OH⁻ + Pb(OH)2 fragmentation channel of gas-phase Pb(OH)3⁻
functional: ωB97M-V//ωB97X-D3(BJ)
remark: not checked against measurements
dissociation energy at 0 K: 2.86 eV

freestanding 1T-HfSe2 monolayer with one Cl adatom
functional: HSE06
remark: depends on the cell's size; not checked against measurements
formation energy when neutral (from Cl2 gas): 0.43 eV

Zr in place of one Si atom in the top plane of the Si-terminated NiSi2(111) surface
functional: BEEF-vdW on rescaled rev-vdW-DF2 geometries
remark: the same calculation in rev-vdW-DF2 missed its lab check on pure metals
substitution energy (Zr taken from solid Zr, Si returned to solid Si): 0.25 eV
segregation energy (from the like site 4.6 Å deep, negative if this site is favored): 0.09 eV

gas-phase reaction In(NMe2)3 + H2S → In(NMe2)2(SH) + HNMe2
functional: ωB97M(2)//PBE0-D3(BJ)
remark: not checked against measurements
reaction enthalpy at 298 K: -88.0 kJ/mol

individual F atom on the (111) surface of Cu
functional: r²SCAN+rVV10
distance to the nearest Cu atom (at its lowest site): 2.05 Å
height above the clean surface's outermost atom (at its lowest site): 1.43 Å
Bader charge (at its lowest site): -0.72 e
magnitude of its Hirshfeld spin moment (at its lowest site): 0.00 μB
energy in the hcp hollow less that in the fcc hollow: 0.037 eV

(0001)-oriented α-Al2O3 with its surface hydroxylated to 15.3 bridging OH per nm², surface O atom (bonded to H and Al, and to Si of the adsorbate; donating an H bond to O; 0.3 Å above the adsorbate-free surface's top heavy atom) beside intact adsorbed SiCl2, at a coverage of 0.73/nm²
functional: HSE06 ΔSCF on r²SCAN+rVV10 geometries
remark: its lab check passed, but had no case like this
core-level O 1s binding energy (from the vacuum level of the adsorbate-free surface, calibrated to one measured line): 536.47 eV
core-level O 1s binding-energy shift (relative to the substrate's own line): 2.32 eV

BHOC(CH3)(CHC(CH3)(O)) adsorbed on Mo(111)
functional: rev-vdW-DF2
longest O-C bond length within the adsorbate: 1.46 Å
longest C-C bond length within the adsorbate: 1.52 Å

LaRu2Si2 (I4/mmm), r2SCAN-relaxed structure
functional: PBEsol
product ρλ of resistivity and mean free path (constant mean free path, along a): 25.0 ×10⁻¹⁶ Ω m²
product ρλ of resistivity and mean free path (constant mean free path, along c): 9.67 ×10⁻¹⁶ Ω m²
product ρλ of resistivity and mean free path (constant mean free path, from the conductivity's mean over directions): 16.4 ×10⁻¹⁶ Ω m²

In_4/α-cristobalite SiO2(101), F coverage 4.9 per nm², lowest-energy isomer identified, without surface reaction
functional: PBEsol
remark: the same calculation in r2SCAN+rVV10 missed its lab check
binding energy per atom against isolated adatoms (positive if bound): 1.26 eV
binding energy per atom against free atoms (positive if bound): 1.42 eV
energy to split into adsorbed clusters of 2 and 2 atoms: 2.43 eV

the gas-phase dissociation BClI⁺ → BCl⁺ + I
functional: ωB97M-V//ωB97X-D3(BJ)
remark: not checked against measurements
dissociation energy at 0 K: 4.70 eV

(111)-oriented silicon in which every top surface atom carries one F atom, etch step (*Si)SiF3 + H2O(g) → *SiH + SiF3(OH)(g) (H2O breaking the last Si-Si back bond; once the site has reacted with 2 F2), computational cell spanning 1.15 nm² in the surface plane
functional: r²SCAN+rVV10
remark: an adsorbed atom starts beneath the surface; other bonds change too
zero-point correction to the activation barrier (from the adsorbed state): 0.05 eV
zero-point correction to the transition-state energy (relative to the separated reactants): 0.13 eV

isolated neutral Ne–La atom pair, lowest-energy electronic solution found, vs. two non-interacting atoms
functional: scalar-relativistic MP2
remark: not checked against measurements
interaction energy (0.5 Å apart): 1056.1 eV
interaction energy (0.6 Å apart): 619.9 eV
interaction energy (0.7 Å apart): 378.4 eV
interaction energy (0.8 Å apart): 229.2 eV
interaction energy (0.9 Å apart): 140.7 eV
interaction energy (1 Å apart): 89.12 eV

ditantalum nitride (Ta2N) (P-31m), Ni hopping between interstitial positions
functional: r2SCAN
Bader charge of Ni (in the lowest state): -1.16 e
magnetic moment of Ni (in the lowest state): 0.0 μB
relaxation volume (in the lowest state): 10.6 Å³
shortest Ni-Ta distance (in the lowest state): 2.32 Å
shortest Ni-N distance (in the lowest state): 2.56 Å

gas-phase ion-pair formation e⁻ + InHEt2 → InEt2⁺ + H⁻ + e⁻
functional: ωB97M-V//ωB97X-D3(BJ)
remark: not checked against measurements
thermochemical threshold energy at 0 K: 7.94 eV

gas-phase reaction of Ru(CH2CHCH2)2 with H2 giving the oxidative-addition product RuH2(CH2CHCH2)2
functional: ωB97X-D3(BJ)
H-H distance (broken bond, in the product): 1.72 Å
H-H Mayer bond order (broken bond, in the product): 0.00
Ru-H distance (new bond in the product): 1.54 Å
Ru-H Mayer bond order (new bond in the product): 0.88
Hirshfeld charge on the Ru in the product: 0.37 e

Ir(111) clean surface, reaction NMe2* → MeN=CH2* + H* (ligand's decomposition on a metal; following HNMe2 → NMe2* + H), cell cross-section 1.02 nm² parallel to the surface
functional: rev-vdW-DF2//r²SCAN+rVV10
activation barrier: 0.42 eV
reverse barrier: 0.72 eV